AgPb₃ [Fm3̄m, no. 225] | DFT (LDA) (remark: doubtful: the cell and its end members may not have kept one structure) | alloy formation energy referenced to the Im3̄m phases of lead and silver: 153.7 meV/atom